Simulation summary

When the initial uptake of MoCl5 after the inhibitor ethanol (100 Pa; a layer with a one-molecule gap in each cell wherever it stays) on uncovered Mo(110) compared with a NH2/NH3 (3:1)-terminated AlN(0001) surface, one group per top Al atom (precursor partial pressure 10 Pa) is calculated with transition-state theory on r²SCAN+rVV10 (no better than guessing on published processes) (remark: this method missed its lab check on sticking probabilities; first steps on ideal surfaces, not a film's selectivity; this approach missed its lab check on selectivity; uptake on AlN may be too low; uptake on Mo(110) is rough), the log10 of the uptake rate on Mo(110) over that on AlN (250 °C) is 3.2, the log10 of the uptake rate on Mo(110) over that on AlN (400 °C) is 3.6 and the log10 of the uptake rate on Mo(110) over that on AlN (550 °C) is 3.8.
When an O atom (bonded to 1 In and 3 Zn at 1.94 to 2.21 Å) in a-In–Ga–Zn–O with cation ratio In:Ga:Zn = 1:1:2 (quenched structure 2, no defects) is calculated with r2SCAN (remark: such values missed their lab check; a learned potential made the glass; the sign means little, as η is near 1), the quadrupole coupling C_Q of ¹⁷O is -2.63 MHz and the field-gradient asymmetry η is 0.90.
We ran ωB97M-V/SMD//B3LYP-D4 on the third transition state (TS3) on the pathway in which HF2⁻ attacks SiF3-OSi(OH)2F (a cluster representing SiO2) in water and cleaves its Si–O bond (3 further explicit waters, etchant at 1 mol/L, associative path; at this point: H transfer) and found that its Si-O Wiberg bond order (bond to the leaving group) is 0.40, its intrinsic atomic orbital charge on the central Si is 2.00 e and its intrinsic atomic orbital charge on the leaving O is -0.92 e.
When Al(C2H5)3 on Al/Ni-terminated NiAl(110) with 2.1 preadsorbed CH2CHCH2 per nm² (surface cell area 0.94 nm²) is calculated with rev-vdW-DF2, the shortest bond from adsorbate Al to surface Ni is 2.68 Å, the longest Al-C bond length within the adsorbate is 2.04 Å and the longest C-C bond length within the adsorbate is 1.54 Å.
We ran r²SCAN + spin-orbit coupling on tetragonal Pd5HgAs in P4/mmm, No. 123 (r2SCAN-optimized geometry) and found that its ballistic conductance per area (across the (001) plane) is 0.581 ×10¹⁵ S/m², its ballistic conductance per area (across the (100) plane) is 0.499 ×10¹⁵ S/m², its ballistic conductance per area (across the (110) plane) is 0.549 ×10¹⁵ S/m², its ballistic conductance per area (across the (101) plane) is 0.535 ×10¹⁵ S/m² and its ballistic conductance per area (across the (111) plane) is 0.543 ×10¹⁵ S/m².
When an H atom (of a hydroxyl; nearest O at 0.976 and 2.06 Å; its O has Ga at 1.97 Å (which has 5 O), Ga at 2.03 Å (5 O)) at interstitial H (charge +1; as a hydroxyl; nearest metals Ga at 2.5 Å, Ga at 2.5 Å, Ga at 2.7 Å, Ga at 2.7 Å and Ga at 2.8 Å) in amorphous In-Ga-Zn oxide (In:Ga:Zn = 1:4:1) is calculated with HSE06 on r²SCAN geometries (remark: such values missed their lab check, which had only other elements; a learned potential made the glass), the quadrupole coupling C_Q of ²H is 0.265 MHz and the field-gradient asymmetry η is 0.03.
When the reaction imidazole → N2C3H3* + H* (by N-H scission, opening one of the surface's Si-O bonds) on methyl-terminated amorphous SiO2 with residual OH (2.8 Si-CH3 and 1.4 OH per nm²), a model of SiOCH (1.45 nm² supercell, gas pressure 10 Pa) is calculated with transition-state theory on r²SCAN+rVV10 (remark: this method missed its lab check on sticking probabilities; a lower path may exist; one patch of a glass that a learned potential made; the product can fall back, so it assumes a further step that takes 1 s; the slab may have a lower form; with estimated vibrations), the log10 of the net rate per site in s⁻¹, ignoring competing reactions (150 °C) is -24.3, the log10 of the net rate per site in s⁻¹, ignoring competing reactions (250 °C) is -22.2, the log10 of the net rate per site in s⁻¹, ignoring competing reactions (350 °C) is -20.8 and the log10 of the net rate per site in s⁻¹, ignoring competing reactions (450 °C) is -19.8.
We ran r²SCAN+rVV10//rev-vdW-DF2 on adsorbed SiHOC(CF3)(CHC(CF3)(O)) on Rh(111) (remark: the same calculation in rev-vdW-DF2 missed its lab check; the slab's lower magnetic state isn't used) and found that its formation energy (against H2O(g), CH4(g), SiH4(g), HF(g) and H2(g)) is 6.28 eV.